Compound	Space group	Theory	Remark	Result
Rb3LiTc2O8	P-3m1, trigonal	hybrid DFT (HSE06)	-	calculated least direct gap 1.74 eV
Nb3Ge	I-4, tetragonal	DFT (r2SCAN)	-	mean Bader basin volume (Nb) 16.9 Å³; mean Bader basin volume (Ge) 19.2 Å³
ScAgIn	P-6m2	DFT (r2SCAN)	-	plasma frequency 4.51 eV; rms Fermi velocity 5.19 ×10⁵ m/s; resistivity times mean free path 13.9 ×10⁻¹⁶ Ω m²; lowest plasma frequency 3.71 eV; highest plasma frequency 5.78 eV; resistivity times mean free path along best axis 9.07 ×10⁻¹⁶ Ω m²
Y6Rh5Cu	Cmmm, orthorhombic	DFT (r2SCAN)	metallic, and in good metals electrons carry most of the heat	bulk over shear modulus 3.14; longitudinal sound speed 4.48 km/s; transverse sound speed 2.12 km/s; mean sound speed 2.38 km/s; Debye temperature 261 K; minimum lattice thermal conductivity 0.66 W/(m K)
Mg3Rh3Zn	Cmmm, orthorhombic	DFT (r2SCAN)	metallic, and in good metals electrons carry most of the heat	bulk over shear modulus 2.02; longitudinal sound speed 5.05 km/s; transverse sound speed 2.76 km/s; mean sound speed 3.08 km/s; Debye temperature 362 K; minimum lattice thermal conductivity 0.92 W/(m K)
Th5Sc3	P4/mmm, tetragonal	DFT (r2SCAN)	-	energy of formation 0.05 eV/atom
La12Zn5Sn	Immm	DFT (r2SCAN)	-	volume 31.2 Å³/atom
LaCr2Si2C	P4/mmm, tetragonal	DFT (r2SCAN)	-	largest spin moment within a sphere 1.54 μB; best other order less best altermagnet -163 meV per magnetic atom